Calculated properties

KTaO₃ in its perovskite form, (001) film at -2% biaxial strain, space group P4mm, pseudocubic axes a ≤ b, single domain at 0 K and fixed strain by LDA (remark: the same calculation in r2SCAN+rVV10 missed its lab check; the cell is polar, so this may be a frozen ferroelectric's response; the soft mode is very sensitive to the pseudopotentials) → out-of-plane dielectric constant between fields of ±1 MV/cm 37.3, through-thickness polarization induced by a 1 MV/cm field (polarity with the weaker response) 2.77 μC/cm2, energy-storage density W at 1 MV/cm normal to the film in the stiffer sense 1.32 J/cm³
anatase TiO2 with 1 Sn for Ti in 8 formula units, (101) film at -2% biaxial strain, space group Cm, the ideal anatase cell's axes, single domain at 0 K and fixed strain by LDA (remark: the same calculation in r2SCAN+rVV10 missed its lab check) → out-of-plane dielectric constant between fields of ±1 MV/cm 52.8, through-thickness polarization induced by a 1 MV/cm field (polarity with the weaker response) 4.57 μC/cm2, energy-storage density W at 1 MV/cm normal to the film in the stiffer sense 2.26 J/cm³
Al-doped SrHfO₃ perovskite with 1 Al on Hf sites and 1 interstitial hydrogen per 8 f.u., lowest arrangement found, stress-free, space group P1, pseudocubic axes a ≤ b ≤ c, single domain at 0 K and fixed strain by PBEsol (remark: not checked against measurements; the cell is polar, so this may be a frozen ferroelectric's response) → ΔD/(ε_0 ΔE) along c between E = ±1 MV/cm 33.9, induced polarisation along the c axis at 1 MV/cm 2.91 μC/cm2, stored energy density U under an electric field of 1 MV/cm along c 1.45 J/cm³
a (001) superlattice of anatase TiO2 and SnO2, 2 and 2 cation planes in turn, stress-free, space group Pmma, the ideal anatase cell's axes a ≤ b, single domain at 0 K and fixed strain by PBEsol (remark: the same calculation in r2SCAN+rVV10 missed its lab check) → relative permittivity perpendicular to the layers, evaluated between ±1 MV/cm 13.9, polarization change ΔP_⊥ under 1 MV/cm applied normal to the layers 1.15 μC/cm2, energy storage density at 1 MV/cm perpendicular to the layers 0.57 J/cm³
periodic (100) heterostructure of rutile-structured TiO₂ and SnO₂, 3 and 1 cation planes in turn, stress-free, space group P2, the ideal rutile cell's axes, single domain at 0 K and fixed strain by PBEsol (remark: the same calculation in r2SCAN+rVV10 missed its lab check; functionals disagree on whether it's polar; the cell is polar, so this may be a frozen ferroelectric's response; undoped rutile TiO2 comes out much too soft) → relative permittivity perpendicular to the layers, evaluated between ±1 MV/cm 40.1, polarization change ΔP_⊥ under 1 MV/cm applied normal to the layers 3.47 μC/cm2, energy storage density at 1 MV/cm perpendicular to the layers 1.73 J/cm³
periodic (110) heterostructure of rutile-structured TiO₂ and GeO₂, 2 and 1 cation planes in turn, stress-free, space group Cmmm, the ideal rutile cell's axes a ≤ b, single domain at 0 K and fixed strain by r2SCAN+rVV10 with PBEsol's Born charges and ε∞ (remark: this method missed its lab check; undoped rutile TiO2 comes out much too soft) → relative permittivity perpendicular to the layers, evaluated between ±1 MV/cm 37.7, polarization change ΔP_⊥ under 1 MV/cm applied normal to the layers 3.25 μC/cm2, energy storage density at 1 MV/cm perpendicular to the layers 1.63 J/cm³
periodic (001) heterostructure of rutile-structured TiO₂ and HfO₂, 2 and 2 cation planes in turn, stress-free, space group P-421m, the ideal rutile cell's axes a ≤ b, single domain at 0 K and fixed strain by LDA (remark: the same calculation in r2SCAN+rVV10 missed its lab check; functionals give different space groups; undoped rutile TiO2 comes out much too soft) → relative permittivity perpendicular to the layers, evaluated between ±1 MV/cm 54.2, polarization change ΔP_⊥ under 1 MV/cm applied normal to the layers 4.71 μC/cm2, energy storage density at 1 MV/cm perpendicular to the layers 2.34 J/cm³
perovskite (CaTiO₃)_8 containing 1 Ti-site Y and 1 O-site F, lowest arrangement found, stress-free, space group P1, pseudocubic axes a ≤ b ≤ c, single domain at 0 K and fixed strain by r2SCAN+rVV10 with PBEsol's Born charges and ε∞ (remark: this method missed its lab check; the field probably drives it into or near another form; the cell is polar, so this may be a frozen ferroelectric's response; r2SCAN+rVV10 overestimates undoped CaTiO3's permittivity) → effective dielectric constant along the b axis over a ±1 MV/cm field range 106, electric-field-induced polarisation at 1 MV/cm along the stiffer of +b and −b 5.20 μC/cm2, volumetric capacitive energy density at 1 MV cm⁻¹ along b, for the field sign giving the smaller induced polarization 2.43 J/cm³, ΔP_b from 0 to 1 MV/cm (E ∥ b, softer sense) 13.32 μC/cm2, energy storage density at 1 MV/cm along b, in the softer direction 6.83 J/cm³
perovskite SrTiO3 with 5 Ca for Sr in 8 formula units, one quasi-random cell, stress-free, space group Pm, pseudocubic axes a ≤ b ≤ c, single domain at 0 K and fixed strain by r2SCAN+rVV10 with PBEsol's Born charges and ε∞ (remark: this method missed its lab check; the perovskite cell's tilts and polarity may come from its cation order; the cell is polar, so this may be a frozen ferroelectric's response; omits the quantum motion that keeps real SrTiO3 non-polar) → secant permittivity along a between ±1 MV/cm 188, induced polarization along the a axis at E = 1 MV/cm 16.53 μC/cm2, energy storage density at 1 MV/cm along the a axis 6.46 J/cm³
Ruddlesden-Popper phase Sr₂TiO₄, (001) film at +3% biaxial strain, space group Aea2, the ideal Ruddlesden-Popper cell's axes a ≤ b, single domain at 0 K and fixed strain by LDA (remark: the same calculation in r2SCAN+rVV10 missed its lab check; functionals give different space groups; the cell is polar, so this may be a frozen ferroelectric's response) → out-of-plane dielectric constant between fields of ±1 MV/cm 15.9, induced OOP polarization at a bias field of 1 MV/cm 1.32 μC/cm2, volumetric energy storage density (ESD) at 1 MV/cm applied across the film thickness 0.66 J/cm³
anatase cell of 24 TiO₂ units in which lanthanum replaces 2 of the titanium atoms and 1 oxygen atom is missing, lowest arrangement found, stress-free, space group Pmm2, the ideal anatase cell's axes a ≤ b, single domain at 0 K and fixed strain by r2SCAN+rVV10 with PBEsol's Born charges and ε∞ (remark: this method missed its lab check; the anatase cell is partly reconstructed; the cell is polar, so this may be a frozen ferroelectric's response; its symmetry isn't settled) → secant permittivity along a between ±1 MV/cm 62.2, induced polarization along the a axis at E = 1 MV/cm 5.42 μC/cm2, energy storage density at 1 MV/cm along the a axis 2.70 J/cm³
(Sc, Cl) co-doped rutile TiO₂ with 1 Sc replacing Ti and 1 Cl replacing O in 8 formula units, lowest arrangement found, stress-free, space group Cm, the ideal rutile cell's axes a ≤ b, single domain at 0 K and fixed strain by LDA (remark: the same calculation in r2SCAN+rVV10 missed its lab check; seems to include a switch that may be irreversible; the cell is polar, so this may be a frozen ferroelectric's response; undoped rutile TiO2 comes out much too soft) → secant permittivity along a between ±1 MV/cm 113, field-induced polarization along a at 1 MV/cm (stiffer sense) 6.49 μC/cm2, stored energy density at 1 MV/cm along a (stiffer field polarity) 3.00 J/cm³, change in a-axis polarization from 0 to 1 MV/cm for the field polarity with the larger response 13.37 μC/cm2, dielectric energy density under 1 MV/cm applied in the more polarizable sense along a 3.09 J/cm³
Al-doped rutile TiO₂ with 1 Al replacing Ti and 1 interstitial Li per 8 formula units, lowest arrangement found, stress-free, space group P1, the ideal rutile cell's axes a ≤ b, single domain at 0 K and fixed strain by LDA (remark: the same calculation in r2SCAN+rVV10 missed its lab check; the cell is polar, so this may be a frozen ferroelectric's response; undoped rutile TiO2 comes out much too soft) → ΔD/(ε_0 ΔE) along c between E = ±1 MV/cm 106, ΔP_c at 1 MV/cm (E ∥ c, stiffer sense) 8.83 μC/cm2, U_stored (1 MV/cm, E ∥ c, stiffer polarity) 4.29 J/cm³, electric polarisation induced by a 1 MV/cm field in the more polarisable sense of the c axis 9.72 μC/cm2, volumetric energy density stored on charging to 1 MV/cm along c with the softer bias polarity 4.89 J/cm³
anatase TiO₂ co-doped with 1 Mg on Ti and 2 F on O sites per 16 formula units, lowest arrangement found, stress-free, space group C2, the ideal anatase cell's axes a ≤ b, single domain at 0 K and fixed strain by r2SCAN+rVV10 with PBEsol's Born charges and ε∞ (remark: this method missed its lab check) → effective dielectric constant along the b axis over a ±1 MV/cm field range 55.3, electric-field-induced polarisation at 1 MV/cm along the stiffer of +b and −b 4.74 μC/cm2, volumetric capacitive energy density at 1 MV cm⁻¹ along b, for the field sign giving the smaller induced polarization 2.34 J/cm³, ΔP_b from 0 to 1 MV/cm (E ∥ b, softer sense) 4.87 μC/cm2, energy storage density at 1 MV/cm along b, in the softer direction 2.41 J/cm³
SrCeO₃ in its perovskite form, stress-free, space group Pnma, pseudocubic axes a ≤ b ≤ c, single domain at 0 K and fixed strain by r2SCAN+rVV10 with PBEsol's Born charges and ε∞ (remark: not checked against measurements) → secant permittivity along a between ±1 MV/cm 33.3, induced polarization along the a axis at E = 1 MV/cm 2.86 μC/cm2, energy storage density at 1 MV/cm along the a axis 1.45 J/cm³
Al-doped rutile TiO₂ with 1 Al replacing Ti and 1 interstitial H per 8 formula units, lowest arrangement found, (110) film clamped to the lattice of SnO2, space group P1, the ideal rutile cell's axes a ≤ b, single domain at 0 K and fixed strain by PBEsol (remark: the same calculation in r2SCAN+rVV10 missed its lab check; the cell is polar, so this may be a frozen ferroelectric's response; undoped rutile TiO2 comes out much too soft) → out-of-plane dielectric constant between fields of ±1 MV/cm 58.8, through-thickness polarization induced by a 1 MV/cm field (polarity with the weaker response) 4.36 μC/cm2, energy-storage density W at 1 MV/cm normal to the film in the stiffer sense 2.09 J/cm³
anatase TiO₂ co-doped with 1 Al on Ti and 1 Cl on O sites per 16 formula units, lowest arrangement found, stress-free, space group P1, the ideal anatase cell's axes a ≤ b, single domain at 0 K and fixed strain by r2SCAN+rVV10 with PBEsol's Born charges and ε∞ (remark: this method missed its lab check; the cell is polar, so this may be a frozen ferroelectric's response) → effective dielectric constant along the b axis over a ±1 MV/cm field range 83.0, electric-field-induced polarisation at 1 MV/cm along the stiffer of +b and −b 6.35 μC/cm2, volumetric capacitive energy density at 1 MV cm⁻¹ along b, for the field sign giving the smaller induced polarization 3.03 J/cm³, ΔP_b from 0 to 1 MV/cm (E ∥ b, softer sense) 8.18 μC/cm2, energy storage density at 1 MV/cm along b, in the softer direction 3.21 J/cm³
(Be, Ta) co-doped anatase TiO₂ (1 Be_Ti + 2 Ta_Ti in 8 f.u.), lowest arrangement found, stress-free, space group P1, the ideal anatase cell's axes a ≤ b, single domain at 0 K and fixed strain by PBEsol (remark: the same calculation in r2SCAN+rVV10 missed its lab check; the cell is polar, so this may be a frozen ferroelectric's response) → effective dielectric constant along the b axis over a ±1 MV/cm field range 54.3, electric-field-induced polarisation at 1 MV/cm along the stiffer of +b and −b 4.56 μC/cm2, volumetric capacitive energy density at 1 MV cm⁻¹ along b, for the field sign giving the smaller induced polarization 2.25 J/cm³, ΔP_b from 0 to 1 MV/cm (E ∥ b, softer sense) 4.87 μC/cm2, energy storage density at 1 MV/cm along b, in the softer direction 2.43 J/cm³
Ga/W co-substituted rutile TiO₂ (2 Ga and 1 W per 8 f.u., each replacing one Ti), lowest arrangement found, stress-free, space group C2/m, the ideal rutile cell's axes a ≤ b, single domain at 0 K and fixed strain by LDA (remark: the same calculation in r2SCAN+rVV10 missed its lab check; functionals disagree on whether it's polar; its symmetry isn't settled; undoped rutile TiO2 comes out much too soft) → effective dielectric constant along the b axis over a ±1 MV/cm field range 170, b-axis polarization induced by an electric field of 1 MV/cm 14.94 μC/cm2, W_st (1 MV/cm, E ∥ b) 5.20 J/cm³
SrSnO₃ in its perovskite form, (001) film at +3% biaxial strain, space group Pnma, pseudocubic axes a ≤ b, single domain at 0 K and fixed strain by r2SCAN+rVV10 with PBEsol's Born charges and ε∞ (remark: not checked against measurements) → out-of-plane dielectric constant between fields of ±1 MV/cm 15.6, induced OOP polarization at a bias field of 1 MV/cm 1.29 μC/cm2, volumetric energy storage density (ESD) at 1 MV/cm applied across the film thickness 0.65 J/cm³
anatase TiO2 with 1 Hf for Ti in 8 formula units, (001) film at +2% biaxial strain, space group P2, the ideal anatase cell's axes a ≤ b, single domain at 0 K and fixed strain by LDA (remark: the same calculation in r2SCAN+rVV10 missed its lab check; the cell is polar, so this may be a frozen ferroelectric's response) → out-of-plane dielectric constant between fields of ±1 MV/cm 29.2, induced OOP polarization at a bias field of 1 MV/cm 2.50 μC/cm2, volumetric energy storage density (ESD) at 1 MV/cm applied across the film thickness 1.25 J/cm³
LaScO₃ in its perovskite form, (001) film at 0% biaxial strain, space group Pnma, pseudocubic axes a ≤ b, single domain at 0 K and fixed strain by PBEsol (remark: not checked against measurements) → out-of-plane dielectric constant between fields of ±1 MV/cm 31.2, induced OOP polarization at a bias field of 1 MV/cm 2.68 μC/cm2, volumetric energy storage density (ESD) at 1 MV/cm applied across the film thickness 1.34 J/cm³
Ruddlesden-Popper phase Ba₃Hf₂O₇, (001) film at +2% biaxial strain, space group Cmcm, the ideal Ruddlesden-Popper cell's axes a ≤ b, single domain at 0 K and fixed strain by LDA (remark: not checked against measurements; functionals give different space groups) → out-of-plane dielectric constant between fields of ±1 MV/cm 19.8, induced OOP polarization at a bias field of 1 MV/cm 1.67 μC/cm2, volumetric energy storage density (ESD) at 1 MV/cm applied across the film thickness 0.83 J/cm³
BaTiO₃ (perovskite, 8 f.u. cell, 3 Ca in place of Ba), one quasi-random cell, stress-free, space group Pmm2, pseudocubic axes a ≤ b ≤ c, single domain at 0 K and fixed strain by PBEsol (remark: the same calculation in r2SCAN+rVV10 missed its lab check; the perovskite cell's tilts and polarity may come from its cation order; the cell is polar, so this may be a frozen ferroelectric's response) → secant permittivity along a between ±1 MV/cm 131, induced polarization along the a axis at E = 1 MV/cm 11.53 μC/cm2, energy storage density at 1 MV/cm along the a axis 5.13 J/cm³